First-principles data

the barium tungsten oxide Ba2WO5 (No. 62) was studied in r2SCAN, where its electron density-of-states effective mass equals 4.6 m0, its effective density of states in the conduction band at room temperature equals 2.5e+20 per cm³, its spacing of the two lowest CBs equals 0.00 eV, its mh* equals 6.1 m0, its DOS effective mass m*_DOS (holes) equals 9.9 m0 and its effective valence band density of states (300 K) equals 7.8e+20 per cm³.

CaCrF6 (Fm-3m) was studied in r2SCAN+U, where its theoretical minimum direct band gap equals 1.22 eV.

Li2CaTiO4 (I-42m) was studied in HSE06, where its theoretical band-gap energy equals 6.25 eV.

Within r2SCAN, Ag5Au6 intermetallic (No. 12) is found to have an electronic DOS at the Fermi energy of 0.26 per eV per atom.

Cu4Au3Al2 (P-1) was studied in r2SCAN, where its electronic DOS at the Fermi energy equals 0.29 per eV per atom.

Ba2PtO4 (I41/acd) was studied in r2SCAN, where its bandgap pressure coefficient αP equals 10.4 meV/GPa, its theoretical dE_g/d ln V equals -1.20 eV and its theoretical dE_g^dir/d ln V equals -1.20 eV.

C15H19CuN3O2 (P-1) was studied in r2SCAN+rVV10, where its electron density-of-states effective mass equals 18 m0, its effective density of states in the conduction band at room temperature equals 1.9e+21 per cm³, its separation between the lowest conduction band and the next one of the same spin equals 0.29 eV, its DOS effective mass m*_DOS (holes) equals 20 m0, its effective valence band density of states (300 K) equals 2.3e+21 per cm³ and its E(VB) − E(VB−1) in the spin channel of the valence-band maximum equals 0.77 eV.

Within r2SCAN, Ca3MnNb3N8 (R-3m) is found to have a dNN(Mn–N) of 2.07 angstrom, a dNN(Nb–N) of 2.12 angstrom and a dNN(Ca–N) of 2.39 angstrom.

Within r2SCAN, Au8Zn3In2 (Cmmm) is found to have an optical reflectivity R at 450 nm of 71 %, an optical reflectivity R at 550 nm of 74 %, an optical reflectivity R at 633 nm of 77 % and an optical reflectivity R at 650 nm of 79 %.

the silver palladium telluride AgPd2Te3 (No. 164) was studied in r2SCAN, where its bare Drude plasma energy equals 1.74 eV, its smallest principal Drude plasma energy ħω_p equals 1.11 eV, its lowest plasmon energy ħω_pl equals 15.59 eV, its localized surface plasmon resonance quality factor −ε1/ε2 at 633 nm equals 0.19, its solar-weighted absorptance of an optically thick sample equals 41 % and its VLT (10 nm film) equals 20 %.

Within r2SCAN+U, SrCrSn(PO4)3 (R-3) is found to have a hull distance of 3 meV per atom, a ρ_calc of 3.91 g/cm³ and a heat of formation with spin-orbit effects included of -2.605 eV per atom.

Within r2SCAN+rVV10, C10H8Br2CdI2N2 (No. 14) is found to have a bulk modulus B of 12 GPa.